Calculated properties

[PBE+D3(BJ)] β-GaSe, 2D sheet, 1 layer: ionisation energy = 5.86 eV [measured: GaSe (phase not stated): ionisation energy 5.4 eV]